Computed values

AgHgSbS3 in Cmc2_1 | r2SCAN | net spin moment: 0.00 Bohr magnetons per atom